Simulation summary

1. S₄ScTi₃ (P6̄m2, no. 187): DFT (r2SCAN) shear modulus 95 GPa, E-modulus 231 GPa
2. FeNO₃W (P1̄, no. 2): r2SCAN+U shear modulus 92 GPa, E-modulus 240 GPa